First-principles data

## Nb2Co4Al3 [No. 164]
vdW-DF-cx+SOC results
electronic DOS in a window of about ±0.2 eV centered on the Fermi energy: 0.807 states/eV per atom
largest local spin magnetic moment μ_spin: 0.902 μ_B
magnitude of the largest atomic orbital magnetic moment: 0.033 μ_B

## VFe2Pt2 [No. 12], +2% strain applied along the [010] axis
r²SCAN-L results
remark: doubtful
electronic DOS in a window of about ±0.2 eV centered on the Fermi energy: 0.837 states/eV per atom
electron spin polarization in an energy window around E_F: -22.39 %
largest local spin magnetic moment μ_spin: 2.733 μ_B